TiZr₂Si₆ (Cmcm, orthorhombic) was studied in r²SCAN, where its calculated density equals 4.63 g/cm^3, its decomposition energy ΔEd (compound minus competing phases) equals 10 meV atom⁻¹, its atomization energy per atom equals 5.51 eV/atom and its DOS(EF) equals 0.23 per eV per atom. NiPd2Bi2 (P-6m2) was studied in r²SCAN, where its calculated density equals 11.81 g/cm^3, its atomization energy per atom equals 3.58 eV/atom and its DOS(EF) equals 0.66 per eV per atom. ReTiBa₂O₆ (R-3m, rhombohedral) was studied in r²SCAN, where its calculated density equals 7.31 g/cm^3, its atomization energy per atom equals 6.15 eV/atom and its DOS(EF) equals 0.091 per eV per atom. Within r2SCAN+rVV10, PbBaBr₄ (Pmc2₁, orthorhombic) is found to have a calculated density of 5.75 g/cm^3, a decomposition energy ΔEd (compound minus competing phases) of 10 meV atom⁻¹ and an atomization energy per atom of 3.67 eV/atom. Within r²SCAN, Rb₂GeCl₄ (I4/mmm, tetragonal) is found to have a calculated density of 2.87 g/cm^3, a decomposition energy ΔEd (compound minus competing phases) of 39 meV atom⁻¹ and an atomization energy per atom of 3.19 eV/atom. ordered B₂Te₀.₅Se₂.₅ (P1, triclinic) was studied in r2SCAN+rVV10, where its calculated density equals 3.64 g/cm^3, its decomposition energy ΔEd (compound minus competing phases) equals 168 meV atom⁻¹ and its atomization energy per atom equals 4.15 eV/atom. Within r2SCAN+rVV10, Ti₃AlTlO₈ (R-3m, rhombohedral) is found to have a calculated density of 4.23 g/cm^3, a decomposition energy ΔEd (compound minus competing phases) of 144 meV atom⁻¹ and an atomization energy per atom of 6.30 eV/atom. Bi₄CdLa₂ (P-4m2, tetragonal) (nonmagnetic calculation) was studied in r²SCAN, where its calculated density equals 8.87 g/cm^3, its atomization energy per atom equals 3.34 eV/atom and its DOS(EF) equals 0.38 per eV per atom. AuGdSb (P6₃/mmc, hexagonal) was studied in r²SCAN, where its calculated density equals 10.54 g/cm^3, its decomposition energy ΔEd (compound minus competing phases) equals 2 meV atom⁻¹, its atomization energy per atom equals 4.30 eV/atom and its DOS(EF) equals 0.04 per eV per atom. AgYBaTe₃ (Cmcm, orthorhombic) was studied in r²SCAN, where its calculated density equals 6.05 g/cm^3, its decomposition energy ΔEd (compound minus competing phases) equals -26 meV atom⁻¹ and its atomization energy per atom equals 4.13 eV/atom. Within r2SCAN+D4, IrTeCl (C2/m, monoclinic) is found to have a calculated density of 8.23 g/cm^3 and a decomposition energy ΔEd (compound minus competing phases) of 53 meV atom⁻¹. Within r2SCAN+rVV10, InAuCs₂Br₆ (I4/mmm, tetragonal) is found to have a calculated density of 5.16 g/cm^3, a decomposition energy ΔEd (compound minus competing phases) of 79 meV atom⁻¹ and an atomization energy per atom of 2.94 eV/atom. Cs3FeO3 (P-62m) was studied in r²SCAN, where its calculated density equals 4.80 g/cm^3 and its atomization energy per atom equals 3.60 eV/atom. In the lab, PdKF3 (orthorhombic, GdFeO3 type, Pnma) shows a density of 4.4 g/cm³ (calculated from X-ray cell). Within r²SCAN, PdKF₃ (Pm-3m, cubic) is found to have a calculated density of 4.34 g/cm^3, a decomposition energy ΔEd (compound minus competing phases) of -20 meV atom⁻¹ and an atomization energy per atom of 3.64 eV/atom. BiLi₃N₂ (Cm, monoclinic) was studied in r²SCAN, where its calculated density equals 4.54 g/cm^3 and its atomization energy per atom equals 2.98 eV/atom. Within r²SCAN, Pd₂KRbF₆ (P4/mmm, tetragonal) is found to have a calculated density of 4.78 g/cm^3, a decomposition energy ΔEd (compound minus competing phases) of -2 meV atom⁻¹ and an atomization energy per atom of 3.64 eV/atom. Within PBE, TaEu₂KO₅ (Immm, orthorhombic) is found to have a calculated density of 7.09 g/cm^3, a decomposition energy ΔEd (compound minus competing phases) of 10 meV atom⁻¹ and an atomization energy per atom of 5.91 eV/atom. Within r²SCAN, CrLaOS₂ (Pnma, orthorhombic) is found to have a calculated density of 5.09 g/cm^3, a decomposition energy ΔEd (compound minus competing phases) of -26 meV atom⁻¹ and an atomization energy per atom of 5.52 eV/atom. Within r²SCAN, Y₃CaH₆ (R-3m, rhombohedral) is found to have a calculated density of 3.62 g/cm^3, a decomposition energy ΔEd (compound minus competing phases) of 54 meV atom⁻¹, an atomization energy per atom of 3.51 eV/atom and a DOS(EF) of 0.34 per eV per atom. Sn₃Mn₂ (C2/m, monoclinic) was studied in r²SCAN, where its calculated density equals 7.07 g/cm^3, its decomposition energy ΔEd (compound minus competing phases) equals 84 meV atom⁻¹, its atomization energy per atom equals 3.21 eV/atom and its DOS(EF) equals 0.43 per eV per atom. Within r2SCAN+rVV10, Co₂C₃N₆ (C2/m, monoclinic) is found to have a calculated density of 3.76 g/cm^3, a decomposition energy ΔEd (compound minus competing phases) of 199 meV atom⁻¹ and an atomization energy per atom of 5.45 eV/atom. Within r2SCAN+rVV10, Mn₂MgP₂ (P4mm, tetragonal) is found to have a calculated density of 3.53 g/cm^3, an atomization energy per atom of 3.73 eV/atom and a DOS(EF) of 0.148 per eV per atom. Within r²SCAN, RbAu2 (P6/mmm) is found to have a calculated density of 8.71 g/cm^3, a decomposition energy ΔEd (compound minus competing phases) of 81 meV atom⁻¹, an atomization energy per atom of 2.77 eV/atom and a DOS(EF) of 0.21 per eV per atom. Experiment gives W2Hf (Fd-3m) a density of 16.8 g/cm³ (approximate). C15 W₂Hf was studied in PBE, where its calculated density equals 16.40 g/cm^3, its decomposition energy ΔEd (compound minus competing phases) equals -165 meV atom⁻¹, its atomization energy per atom equals 7.90 eV/atom and its DOS(EF) equals 0.41 per eV per atom.